Simulation summary

ZrZn$_2$Al$_5$ in I4/mmm, #139; DFT (r2SCAN); wavelength (dip in reflectance): 520 nm; reflectance (dip in reflectance): 58 %